Calculated properties

## Nb1 Si4 W1, (010) film, t_film ≈ 12 Å, surface ∥ parent {001}_tet, As replacing the outermost Si
PBE results
calculated band-gap energy: 0.00 eV

## C2 Ge1 Sn1 in #160, (11-20) surface plane, film thickness 5.1 Å
WC results
calculated band-gap energy: 0.00 eV